SnGeO4 [P-421m], (100) surface, 4.6 Å film
functional: SevenNet-l3i5 (machine-learned potential)
surface energy: 0.64 J/m²

MgZnSe2 (10-10) surface [P6_3mc], 7.2 Å slab
functional: HSE
ionization potential: 6.56 eV

AsNbO4 [Pmn21]
functional: MACE-MPA-0+D3(BJ) (machine-learned potential)
volume: 15.1 Å³ per atom

Al4P2SbAs [Pm]
functional: PET-MAD-S 1.6 (machine-learned potential)
energy of mixing from Al2PAs and Al2PSb in the R3m structure: 14.15 meV/atom

Sc2AlInN4 [Pmm2]
functional: PET-OMat-S+D3(BJ) (machine-learned potential)
volume: 10.9 Å³ per atom

fluorite-type cobalt disilicide, neutral vacant Si site, supercell size: 24 atoms
functional: GGA-PBEsol
mean outward shift of the defect site's first shell of neighbours: -0.014 Å
largest shift of a host atom: 0.014 Å

B2 TiFe (110) surface, 8.2 Å slab
functional: r²SCAN
remark: doubtful
surface energy: 2.99 J/m²

Li4SrSe2Br2 [P4/mmm]
functional: HSE06@PBE
calculated widest gap near the Fermi level: 3.768 eV
calculated gap between filled and empty levels: 3.768 eV